{"compound": "tetragonal AlCoGa", "space_group": "P4_2/mmc, No. 131", "method": "r²SCAN", "mean atomic volume [Å³/atom]": 14.5}
{"compound": "trigonal BaO6RuSb2Sr2", "space_group": "P3m1, No. 156", "system": "under biaxial strain of +3% in the (0001) plane", "method": "r²SCAN", "mean atomic volume [Å³/atom]": 16.7}
{"compound": "orthorhombic Ca2Ga2O5", "space_group": "Ima2, No. 46", "system": "uniaxial strain ε = -2.4% along [010]", "method": "PBEsol", "mean atomic volume [Å³/atom]": 12.0}
{"compound": "orthorhombic Al3As4Ga2P", "space_group": "Imm2, No. 44", "method": "PET-OMat-S (machine-learned potential)", "mean atomic volume [Å³/atom]": 23.1}
{"compound": "monoclinic CdCl2H8N4", "space_group": "C2/m, No. 12", "method": "HSE06", "mean atomic volume [Å³/atom]": 10.8}
{"compound": "rhombohedral Mg2Ni3Si", "space_group": "R-3m, No. 166", "system": "uniaxial strain ε = -2% along [0001]", "method": "TM", "mean atomic volume [Å³/atom]": 12.7}
{"compound": "orthorhombic N3Sc2Ti", "space_group": "Cmcm, No. 63", "method": "SevenNet-0 (machine-learned potential)", "mean atomic volume [Å³/atom]": 10.8}
{"compound": "Sn2SO5", "space_group": "P-421c", "method": "r²SCAN", "mean atomic volume [Å³/atom]": 16.9}